Calculated properties

ZnTa4Te4Se4 (F-43m) / r²SCAN+rVV10 / shear modulus: 36.9 GPa / Young's modulus: 93.8 GPa / Poisson ratio: 0.27 / density: 8.35 g/cm³ / hydrostatic bulk modulus: 68.2 GPa / universal anisotropy index: 0.22
Ca2Au12Zn5 (R-3m) / r2SCAN / mean interband ε2 from 800 to 2500 nm: 52
Sr2AgRhO5 (Cmcm) / r2SCAN / volume: 13.1 Å³/atom
Ba3Ca2(PO4)3F (P63/m) / r2SCAN / electron mass (in the ab plane): 0.55 m_e / electron mass (along c): 0.52 m_e
Sc4Pd2In5 (P2/m) / r2SCAN / resistivity times mean free path along worst axis: 29.2 ×10⁻¹⁶ Ω m²
ScZr3F15 (R-3c) / r2SCAN / field gradient Vzz (Sc): 0.30 ×10²¹ V/m² / field gradient's asymmetry (Sc): 0.00 / quadrupole coupling size (Sc): 1.58 MHz / highest NQR line (Sc): 0.338 MHz / field gradient Vzz (Zr): -4.07 ×10²¹ V/m² / field gradient's asymmetry (Zr): 0.19
ZrZn2In (P4/mmm) / r2SCAN / absorption of a small sphere in water (400 to 700 nm): 12 μm²/μm³ / absorption of a small sphere in water (700 to 1350 nm): 7.5 μm²/μm³
Ta3P6TeO24 (R3) / r2SCAN / electron density of states mass: 5.4 m_e / effective density of conduction states at 300 K: 3.2e+20 per cm³ / distance to the next conduction band of its spin: 0.03 eV / distance to the conduction bottom of the other spin: 0.10 eV / hole mass: 11 m_e / hole density of states mass: 8.2 m_e
FrPuF6 (R-3) / r²SCAN+U / site moments (Pu): 2.68 μB
Sr2Au4Ga3Sb (P-4m2) / r2SCAN / quadrupole coupling size (Sb): 135 MHz / highest NQR line (Sb): 40.6 MHz
Ba2LaUO6 (R-3) / r²SCAN+U / formation energy: -3.53 eV/atom
Ni4CuN (C2/c) / r2SCAN / interband ε2 (0.5 eV): 84 / interband ε2 (0.75 eV): 58 / interband ε2 (1 eV): 41 / interband ε2 (1.25 eV): 32 / interband ε2 (1.5 eV): 26 / interband ε2 (2 eV): 19